{"formula": "SrScF5", "sg": "Immm", "xc": "PET-MAD-S 1.6 (machine-learned potential)", "remark": "without LO-TO splitting", "highest optical phonon frequency at Γ [cm-1]": 541}
{"formula": "S2 Se2 Sn7 Te3", "sg": "C2/m", "xc": "PET-OMat-S (machine-learned potential)", "remark": "without LO-TO splitting", "highest optical phonon frequency at Γ [cm-1]": 167}
{"formula": "Cs1 O4 Rb2 Tc1", "sg": "I-42m", "xc": "DFT-PBEsol", "remark": "without LO-TO splitting", "highest optical phonon frequency at Γ [cm-1]": 791}
{"formula": "Bi1 Cd1 In3", "sg": "P2_1/m", "xc": "MACE-MPA-0 (machine-learned potential)", "remark": "doubtful; without LO-TO splitting", "highest optical phonon frequency at Γ [cm-1]": 95}